DFT results

Ge-II was studied in GGA-PBEsol, where its density of electronic states g(E) within roughly 0.2 eV on either side of the Fermi level equals 0.390 states/eV per atom and its Fermi-surface average of vF equals 13.53 10⁵ m/s.

HfZr (P-6m2) was studied in DFT-LDA, where its formation enthalpy equals 0.00 eV atom⁻¹.